Calculated properties

## bare (001)-oriented monoclinic HfO2 surface, ordered monolayer of the phosphonic acid C11H23O3P (R-PO(OH)2 → RPO3H* + H*, R = undec-10-enyl, H* on a surface anion), 3.79 molecules per square nanometre, with 1 in the computational cell
BEEF-vdW on rev-vdW-DF2 geometries results
remark: not checked against measurements; the surface may rebuild to a lower form; includes a rearrangement of the surface
reaction energy per molecule relative to the uncoated surface and gas-phase molecules (negative = favorable): -3.19 eV

## CH3 adsorbed on Ru(10-15) precovered with 2.4 Me-amd per nm², 1.69 nm² cell, Me-amd: N,N'-dimethylacetamidinate
r2SCAN+rVV10//rev-vdW-DF2 results
remark: the same calculation in rev-vdW-DF2 missed its lab check on clean surfaces; the clean surface's cell may differ in width
change in adsorption energy relative to the clean surface (positive = weaker binding): 0.59 eV

## amorphous In-Ga-Zn oxide (In:Ga:Zn = 2:1:3), O atom (bonded to 4 Zn; 3.29 Å from the defect) at interstitial H (charge -1; as a hydroxyl; nearest metals Zn at 2.3 Å, In at 2.5 Å, Zn at 2.6 Å, In at 2.8 Å and In at 2.8 Å)
r2SCAN meta-GGA results
remark: not checked against measurements; a learned potential made the glass; it may ionize in a larger cell; metals trap two of the electrons, and in HSE06 such forms are almost never as stable as charge +1; without the cell's charged background, about 0.2 eV higher per unit of positive charge; with the core hole its sign may differ
initial-state O 1s core-level binding energy shift relative to the O average in the defect-free film: 0.05 eV
O 1s binding energy shift in the initial-state approximation, relative to the same atom without the defect: 0.26 eV

## AuAl2 (Fm-3m, cubic), Ge at the Au position
r2SCAN meta-GGA results
QTAIM atomic charge q(Ge): -2.59 e
atomic magnetic moment of germanium: 0 Bohr magnetons
relaxation volume: 0.8 Å3
shortest germanium-aluminum distance: 2.68 Å

## GaAs, Be at the Ga position adjacent to Ga on the As site, charge state -1
r2SCAN meta-GGA results
remark: such values missed their lab check, which had only other elements; one k-point can split like atoms by about 0.3 eV
Ga 2p binding energy shift relative to defect-free bulk in the initial-state approximation (single atom 1.6 Å from the defect centre): -1.02 eV
initial-state Ga 2p core-level shift (CLS) in binding energy vs. pristine bulk, mean over 3 atoms 3.1 Å from the defect centre: -0.84 eV
initial-state Ga 2p core-level shift (CLS) in binding energy vs. pristine bulk, mean over 2 atoms 4.1 Å from the defect centre: -0.19 eV
initial-state Ga 2p core-level shift (CLS) in binding energy vs. pristine bulk, mean over 3 atoms 4.9 Å from the defect centre: -0.10 eV

## clean (110) surface of In0.5Ga0.5As, O atom (bonded to H and C) of intact adsorbed acetic acid, adsorption density 0.69 nm⁻²
HSE06 ΔSCF on r2SCAN+rVV10 geometries results
remark: not checked against measurements; the alloy is an ordered stand-in; less sure, as electrons probably drifted into a level that the hole pulls down
BE(O 1s) − BE(O 1s of O bonded to H and C in gaseous AcOH): -1.35 eV

## amorphous mixed oxide of indium, gallium and zinc in the atomic proportions 2:1:1, O atom (bonded to 1 In and 2 Zn; 3.15 Å from the defect) at an O vacancy holding one H (charge -1; as H on metal; the missing O was bonded to 1 Ga and 2 Zn; nearest metals Zn at 1.6 Å, Ga at 1.6 Å, Zn at 2.6 Å, Zn at 2.7 Å and Zn at 3.4 Å)
HSE06 on r2SCAN geometries results
remark: such values missed their lab check; a learned potential made the glass; it may ionize in a larger cell; metals trap two of the electrons, and in HSE06 such forms are almost never as stable as charge +1
¹⁷O quadrupole coupling constant (C_Q): 4.13 MHz

## Ge(111):H (1 H per top Ge), etch step (*Ge)SiI3 → *GeI + SiI2(g) (SiI2 leaving), supercell cross-section 1.25 nm²
RPBE//r2SCAN+rVV10 results
remark: not checked against measurements
E(adsorbed products) − E(reactants), before desorption: 0.74 eV

## Al2O3 film on the Si(001) substrate, Al atom (bonded to 4 O at 1.71 to 1.86 Å; 4.5 Å from the defect's centre; 3.2 Å into the amorphous Al2O3 from the interface) at a Si dangling bond (backed by two Si and one O) (charge 0; spin moment 1 μB; 0.6 Å into the Si from the interface) in a stack
r2SCAN ΔSCF on HSE06 geometries results
remark: atoms' shifts narrowly missed their lab check; one small model of the interface; the mean of any spin-split line; the frozen core made Al's shifts 12% off in test molecules
Al 2p CLS vs. the same atom with the defect absent: -0.03 eV

## a-In-Ga-O (cation ratio In:Ga = 2:1), In atom (with a share of the trapped electrons; neighbours O at 2.13, 2.19 and 2.40 Å; nearest metal In at 3.12 Å; 4.07 Å from the defect) at an O vacancy holding one H (charge -1; as H on metal; the missing O was bonded to 4 In; nearest metals In at 2.0 Å, In at 2.2 Å, In at 2.4 Å, In at 2.6 Å and Ga at 3.4 Å)
LAK on r2SCAN geometries results
remark: such values missed their lab check, which had only other elements; a learned potential made the glass; it may ionize in a larger cell; metals trap two of the electrons, and in HSE06 such forms are almost never as stable as charge +1; includes a lasting rearrangement of the glass
¹¹⁵In quadrupolar coupling constant C_Q: 266 MHz
electric field gradient asymmetry parameter: 0.81

## perovskite-phase CaTiO3 with Na occupying 1 of the Ca sites and Ta occupying 1 of the Ti sites in 8 formula units, single SQS, zero stress, space group P1, pseudocubic axes with a ≤ b ≤ c
r2SCAN+rVV10 results
remark: not checked against measurements; the perovskite cell's tilts and polarity may come from its cation order
average cation–anion–cation bond angle between linked octahedra: 154.1 degrees
largest cell-angle deviation Δθ_max from 90°: 1.0 degrees

## amorphous mixed oxide of indium, gallium and zinc in the atomic proportions 1:2:1, O atom (bonded to 1 In and 3 Zn; 2.78 Å from the defect) at interstitial H (charge -1; as a hydroxyl; nearest metals Ga at 2.2 Å, Zn at 2.4 Å, Zn at 2.5 Å, Ga at 2.5 Å and Zn at 2.6 Å)
r2SCAN meta-GGA results
remark: such values missed their lab check; a learned potential made the glass; metals trap two of the electrons, and in HSE06 such forms are almost never as stable as charge +1; includes a lasting rearrangement of the glass
¹⁷O quadrupole coupling constant (C_Q): -1.90 MHz
electric field gradient asymmetry parameter: 0.70

## bilayer of SnSSe (S-Sn-Se from the bottom) on SnSSe (Se-Sn-S from the bottom) in AcB BaC stacking, stacking written from the bottom layer up, anion sites capitalized
r2SCAN+rVV10 results
remark: not checked against measurements
stacking energy relative to AcB CbA: 70.67 meV per unit cell
d_int (distance between the layers' facing atomic planes): 3.781 Å

## O vacancy with 2 H atoms added near the interface between orthorhombic Hf0.5Zr0.5O2(100) and amorphous SiO2, in the amorphous SiO2, 1.9 Å away from interface 1
r2SCAN meta-GGA results
remark: one site in one model; a metastable level in HSE06; the passivant doesn't stay bonded at the defect; the same calculation in HSE06 missed its lab check
(+1/0) charge transition level above the VBM of orthorhombic Hf0.5Zr0.5O2: 0.92 eV
(-1/-2) charge transition level above the VBM of orthorhombic Hf0.5Zr0.5O2: 3.21 eV

## the aqueous cleavage of the Si-H bond of SiH(CH3)2-H (a cluster model of hydrogen-rich SiC or SiCO) by OH⁻, 3 further explicit waters, etchant at 1 mol/L, associative path
DLPNO-CCSD(T)/CBS//B3LYP-D4 plus ωB97M-V/SMD solvation results
remark: this method missed its lab check
effective activation Gibbs energy at 25 °C (maximum rise above the lowest preceding minimum, reactants included): 83.6 kJ/mol
log10(k_Eyring/s⁻¹) per bond at 25 °C with 1 mol/L etchant: -1.8

## gaseous La(NH2)(OEt)2, name: amidodiethoxolanthanum
ωB97M-V//ωB97X-D3(BJ) results
ΔE_relax (cation, neutral geometry → cation geometry): -0.92 eV
energy of the relaxed anion relative to the anion at the neutral geometry: -0.06 eV

## H3PO4-assisted hydrolysis of the Si-O bond of SiF3-OH in aqueous solution, 1 M etchant, 3 more waters treated explicitly, associative channel, distinct from the lowest-lying path found
ωB97M-V/C-PCM//B3LYP-D4 results
remark: this method missed its lab check; a structure keeps a stray imaginary mode
effective activation Gibbs energy at 25 °C (maximum rise above the lowest preceding minimum, reactants included): 54.1 kJ/mol

## wurtzite GaN (P63mc), Sc on Ga's site next to interstitial N, charge +2, spin 1/2, about Cs symmetry, nucleus: Ga with 4 N at 1.89 to 2.04 Å, 2.04 Å from the atom with the most spin, mean of 2 alike
PBEsol on HSE06 geometries results
⁶⁹Ga quadrupolar coupling constant CQ: 62.9 MHz
spin density integrated over the atom's Voronoi cell: 0.036 electrons

## 2H-MoS2 (P63/mmc), C on S's site next to a vacancy of S, 2H polytype, at the measured lattice, charge -1, Cs but nearly C3v symmetry, local vibrational mode: the 3rd highest of 3
HSE06 hybrid DFT results
mode frequency (harmonic): 540 cm-1

## single Ca atom on free-standing monolayer 1H-MoSe2 with one Se of the top layer substituted by O
RPBE on r2SCAN+rVV10 geometries results
remark: the same calculation in r2SCAN+rVV10 missed its lab check
binding energy at the most stable site, relative to the free atom (positive = bound): 1.45 eV
ETS − E_free atom for penetration through the sheet: 2.61 eV
ΔE at the most stable site, relative to an adatom on the defect-free sheet: -1.01 eV
energy of the penetration transition state referenced to the adatom on the pristine sheet: 3.05 eV

## RuSi (Pm-3m, cubic), vacancy-mediated Li diffusion, occupying the Ru lattice site, associated with a missing Ru atom
PBEsol on r2SCAN geometries results
remark: not checked against measurements
vacancy–solute binding energy, positive for attraction: 0.11 eV

## amorphous In-Ga oxide (In:Ga = 1:1), H atom (neighbours In at 1.77 Å (which has 5 O), In at 2.15 Å (6 O); nearest O at 2.54 and 2.58 Å) at interstitial H (charge -1; as H on metal; nearest metals In at 1.8 Å, In at 2.1 Å, Ga at 2.7 Å, In at 3.2 Å and Ga at 3.4 Å)
r2SCAN meta-GGA results
remark: such values missed their lab check, which had only other elements; a learned potential made the glass; usually not the lowest form at this charge; includes a lasting rearrangement of the glass
²H quadrupole coupling constant C_Q: 0.056 MHz
electric field gradient asymmetry parameter: 0.28

## amorphous In-Ga-Zn oxide (In:Ga:Zn = 1:3:6), Zn atom (bonded to 4 O at 1.96 to 2.04 Å), defect-free, quenched sample 6
LAK on r2SCAN geometries results
remark: such values missed their lab check; a learned potential made the glass
electric quadrupole interaction constant C_Q(⁶⁷Zn): 20.4 MHz

## monoclinic Ga2O3, F at the O position adjacent to Zn at the Ga position, charge state 0, O site with 3 Ga neighbours at 1.84–1.94 Å and Ga site with 4 O neighbours at 1.84–1.87 Å
r2SCAN meta-GGA results
net atomic charge from Bader analysis for one O atom 3.5 Å from the center of the defect: -1.30 e
average Bader charge of 2 O atoms 3.7 Å from the defect center: -1.31 e